Calculated properties

formula & space group & case & functional & electron mobility along the highest-mobility axis (full matrix elements) [cm²/Vs] & μ$_n$ in the basal plane of a hexagonal, trigonal or tetragonal structure [cm²/Vs] & electron mobility μ$_n$ parallel to c (tetragonal, trigonal or hexagonal symmetry) [cm²/Vs] & μ(m*$_{DOS}$/m$_0$)^(3/2) for electrons [cm²/Vs] & momentum relaxation time τ$_m$ of electrons [fs] & thermopower magnitude at an electron density of 10¹⁸ cm⁻³ from the same model [μV/K] \\
\hline
Mg$_2$HgZnS$_4$ & I$\bar{4}$2m, no. 121 & carriers: electrons & PBEsol, with HSE06's band energies & 250 & 250 & 200 & 25 & 32 & 270 \\